Calculated properties

| formula | symmetry | case | functional | remark | result |
|---|---|---|---|---|---|
| Y4PSbBi2 | P2/m | - | HISS | - | calculated band gap 0.00 eV |
| Hg4ZnSeTe4 | R3m | - | Stillinger-Weber (force field) | - | atomic volume 31.4 Å^3/atom |
| Sc3Pd2Ni | P4/mmm | - | DFT (PBEsol) | - | resistivity ρ at 300 K 11.3 μΩ·cm |
| Cd3Mg3S4Se2 | P3m1 | - | r2SCAN meta-GGA | - | heat of formation -1.18 eV atom⁻¹ |
| ZrAgGa2 | P4/mmm | - | MACE-MPA-0 (machine-learned potential) | - | Voigt–Reuss–Hill shear modulus 50.40 GPa; isotropic Young's modulus in the Voigt–Reuss–Hill (VRH) scheme 129.2 GPa; elastic stiffness c11 140.5 GPa; elastic stiffness c12 64.86 GPa; elastic stiffness c13 79.72 GPa; elastic stiffness c33 167.1 GPa |
| Rh7Ga | Fm-3m | - | r2SCAN meta-GGA | doubtful | near-Fermi-level density of states (DOS, window half-width ≈ 0.2 eV) 1.043 states/eV per atom |
| FeMo3Al2 | P3m1 | - | MACE-MPA-0 (machine-learned potential) | not the ground state | v_t (polycrystal) 2.727 km s⁻¹; θ_D from elastic constants 375.0 K |
| Cs2Li4Br5Cl | I-42m | +2.4% [100]/[001] shear strain | PET-MAD-S 1.6 (machine-learned potential) | - | strain energy E_s 0.690 meV/atom; shear stress τ 0.315 GPa |